Computed values

V_O defect in amorphous InGaZnO4 with a low density of 4.75 g/cm³ (averaged over sites) was studied in r2SCAN + transition-state theory (remark: a learned potential made the glass; not checked against measurements), where its log₁₀ Γ_v (Γ_v in s⁻¹), minimum-barrier vacancy hop, charge +2, T = 100 °C equals 3.8, its log₁₀ Γ_v (Γ_v in s⁻¹), minimum-barrier vacancy hop, charge +2, T = 250 °C equals 6.5 and its log₁₀ Γ_v (Γ_v in s⁻¹), minimum-barrier vacancy hop, charge +2, T = 400 °C equals 7.9.